Computed values

When Mg3Sn2O7 [Cmc21] is calculated with r2SCAN meta-GGA, the bulk modulus of elasticity is 161 GPa.